First-principles data

Li₂TaNbO₆ [#146] by GGA-PBE → volume 10.9 Å³/atom
SnSiO₄ [#65] by PBE+D3 → volume 10.3 Å³/atom
In₃GaP₃Sb [#6], uniaxial strain ε = -1% along [010] by GGA-PBEsol → volume 26.0 Å³/atom
In₂AlNAs₂ [#44], +1.2% shear deformation between [001] and [010] by GGA-PBEsol → N(E) within ~0.2 eV of E_F 0.094 states/eV per atom, strain energy E_s 0.367 meV atom⁻¹, stress in shear 0.459 GPa
SnPtS₂Se₂, atomically thin sheet by MACE-MPA-0 (machine-learned potential) → formation enthalpy -0.37 eV atom⁻¹
ZrNCl, atomically thin sheet, biaxial in-plane strain ε = -1.2% by HSE06@PBE → electron affinity 3.76 eV
CdSeMoO₆, atomically thin sheet, biaxial in-plane strain ε = +0.5% by DFT-LDA → strain energy E_s 0.351 meV atom⁻¹, mean normal membrane stress (tension positive) 0.755 N/m
Mg₂ScTa [#25], (001) plane strained biaxially by +2%, remaining dimensions unchanged by vdW-DF2 → N(E) within ~0.2 eV of E_F 0.940 states/eV per atom
BiAsSe2Te, sheet, -1% biaxial strain in its plane by GGA-PBE (remark: doubtful) → ionization potential (IP) 5.78 eV
SrScCu₁₀ [#191], uniaxial strain ε = -1.5% along [0001] by GGA-PBE → N(E) within ~0.4 eV of E_F 0.516 states/eV per atom, strain energy E_s 1.337 meV atom⁻¹, applied uniaxial stress (σ > 0 for tension) -2.179 GPa
Hf₂TiVN₄ [#99], under 2 GPa by r2SCAN meta-GGA → volume 10.4 Å³/atom
MgHg₂Zn₂O₅ [#12] by AM05 → formation enthalpy -1.16 eV atom⁻¹